crystal, symmetry, method, remark, energy of formation [eV per atom], expt.
ScGaO3, R-3, SCAN, doubtful: it includes the strain energy of another functional's geometry, -2.97, -
Cd₂HgBe₂Se₅, R3m, DFT-PBEsol, -, -0.47, -
Al₅Ge, Cmmm, WC, doubtful: it includes the strain energy of another functional's geometry, 0.05, -
TiIrAuCu, Pmmm, SOGGA11, -, -0.36, -
Rh₃NiAl₄, P4/mmm, LAK, -, -0.99, -
LiSr₂AsO, P4/mmm, DFT-r2SCAN, -, -1.88, -
Ca₂ZnPtN, P4/mmm, DFT-PBEsol, -, -0.62, -
MnFePt₂, I-4m2, PET-OMat-S (machine-learned potential), -, -0.23, -
CaZn₅S₄Te₂, P3m1, DFT-PBEsol, -, -0.72, -
Ta₅ZrC₃, P3m1, AM05, doubtful: it includes the strain energy of another functional's geometry, -0.62, -
wurtzite-derived magnesium germanium nitride, -, optB88-vdW, doubtful: it includes the strain energy of another functional's geometry, -0.72, -
ordered Cd₂SnSe₀.₅Te₂.₅, P3m1, MACE-MPA-0 (machine-learned potential), -, -0.34, -
YTaSb, P4/nmm, r²SCAN+SOC, -, -0.67, -
Ca₄IrRhAg₂N₂, I4/mmm, DFT (LDA), doubtful: it includes the strain energy of another functional's geometry, -0.69, -
Nb₅AlC₂, P-6m2, WC, doubtful: it includes the strain energy of another functional's geometry, -0.43, -
normal spinel magnesium aluminum oxide, -, SCAN, doubtful: it includes the strain energy of another functional's geometry, -3.37, formation enthalpy -2307.8 kJ/mol (spinel)
B₆Si, R-3m, SCAN, doubtful: it includes the strain energy of another functional's geometry, 0.04, "B6Si (phase not stated): formation enthalpy -122 kJ/mol, or -0.181 eV/atom"
Ti2S3Te, P3m1, DFT (LDA), doubtful: it includes the strain energy of another functional's geometry, -1.28, -
CaGeSi, Imma, PET-OMAD-S (machine-learned potential), -, -0.37, -
Ti₂RhPtAl₂, P-6m2, DFT (LDA), -, -0.88, -
ordered In₀.₂₅Al₀.₇₅P₀.₇₅Sb₀.₂₅, P3m1, DFT-r2SCAN, -, -0.47, -
VSi₅C₆, P3m1, PET-OMat-S (machine-learned potential), -, -0.15, -
LiTi₂Ir₃, P4/mmm, DFT-PBEsol, -, -0.73, -
ordered PbGe₀.₂₅Sn₀.₇₅, Amm2, r²SCAN+rVV10, -, 0.18, -